Simulation summary

## MgZnSiGeO6 in R3, No. 146, +1% uniaxial strain along [0001]
PBE results
calculated smallest direct gap: 3.396 eV